Formula & Symmetry & System & Method & Remark & γ_surf [J/m2] \\
\hline
Pt₃Si₄(201̄) surface & C2/m & - & DFT-r2SCAN & - & 1.1 \\
LiZr2N3 & Cmcm & (110) surface & DFT-r2SCAN & - & 1.2 \\
Ta₂Ga(112) surface & I4/mcm & - & DFT-r2SCAN & - & 2.5 \\
K₃Nb(O₂)₄(101) surface & I4̄2m & - & DFT-r2SCAN & may be polar & 0.6 \\
petzite Ag₃AuTe₂(111) surface & - & - & DFT-r2SCAN & - & 0.3 \\
MgZnS₂(100) surface & Pna2₁ & - & DFT-r2SCAN & - & 0.6 \\
ZnGa2GeN4 & Pmn21 & (120) surface & DFT-r2SCAN & - & 1.8 \\
PmMg & Pm-3m & (210) surface & DFT-r2SCAN & - & 1.0 \\